Computed values

DFT (r2SCAN) gives cubic hafnium nitride (space group Fm-3m, cubic) (under (110)[1-10] shear, all other stress components relaxed) a ΔV/V0 at shear strain γ = 1.4% of 0.0 %, a ΔV/V0 at shear strain γ = 3.5% of 0.2 % and a ΔV/V0 at shear strain γ = 7% of 0.8 %.

DFT (r2SCAN) predicts that cubic iron monoaluminide (space group Pm-3m, cubic) (under (110)[001] shear, all other stress components relaxed) (remark: a lower, probably false magnetic state was set aside; run without spin, though a magnetic state lies lower at the highest stress) has a ΔV/V0 at shear strain γ = 1.4% of 0.0 %, a ΔV/V0 at shear strain γ = 3.5% of 0.1 %, a ΔV/V0 at shear strain γ = 7% of 0.3 %, a ΔV/V0 at shear strain γ = 10.5% of 0.8 % and a ΔV/V0 at shear strain γ = 14% of 1.4 %.